First-principles data

* an SnS-type monolayer of SnSiSeTe (Si and Se above, Sn and Te below), uniform polarization reversal at fixed lattice: r2SCAN+rVV10 (remark: not checked against measurements; the gap closes away from the polar form, so it's sensitive to the k-mesh) switching barrier 706.39 meV per 4-atom cell